Computed values

TASK run on N vacancy near the Si₃N₄/polar-Al₀.₂₅Ga₀.₇₅N interfaces, 3.7 Å into amorphous Si₃N₄ from interface 2 (N face, (000-1), of Al₀.₂₅Ga₀.₇₅N), site bonded to 3 Si (remark: one site in one model; includes a wider rearrangement of the stack; the carrier is trapped on other atoms nearby; not converged with the cell's size; the same calculation in HSE06 missed its lab check) finished: thermodynamic charge transition level ε(0/-1) referenced to the Al₀.₂₅Ga₀.₇₅N valence band maximum = 1.49 eV
DFT-r2SCAN run on Ga dangling bond (backed by three N) with added H near the interface of Al2O3 on Al0.25Ga0.75N(0001), interface 1 (Al₂O₃ on Ga-polar Al₀.₂₅Ga₀.₇₅N(0001)), 0.8 Å into the Al₀.₂₅Ga₀.₇₅N (remark: one site in one model; a lower structure may be missing; the passivant doesn't stay bonded at the defect; the defect moves or rebonds away from this site; the same calculation in HSE06 missed its lab check) finished: thermodynamic charge transition level ε(+2/0) referenced to the Al₀.₂₅Ga₀.₇₅N valence band maximum = 0.87 eV
TASK run on interstitial H at the interfaces of SiO₂ on both polar surfaces of Al₀.₂₅Ga₀.₇₅N, 4.8 Å into the Al0.25Ga0.75N from interface 2, the N face, (000-1), of Al0.25Ga0.75N against SiO2, bonded to 1 N at charge +1, bonded to 2 Al + 1 Ga at charge -1 (remark: one site in one model; one charge is only metastable; the same calculation in HSE06 missed its lab check) finished: thermodynamic charge transition level ε(+1/0) referenced to the Al₀.₂₅Ga₀.₇₅N valence band maximum = 3.73 eV
DFT-HSE06 run on N vacancy near the interface of pseudomorphic Al₀.₂₅Ga₀.₇₅N on GaN(0001), 1.6 Å into the Al0.25Ga0.75N from interface 2, the N face, (000-1), of GaN against Al0.25Ga0.75N, at a site bonded to 1 Al + 3 Ga (remark: one site in one model; a metastable level; this method missed its lab check) finished: thermodynamic charge transition level ε(+2/+1) referenced to the Al₀.₂₅Ga₀.₇₅N valence band maximum = 0.62 eV, E_CBM(Al₀.₂₅Ga₀.₇₅N) − ε(+2/+1) = 3.10 eV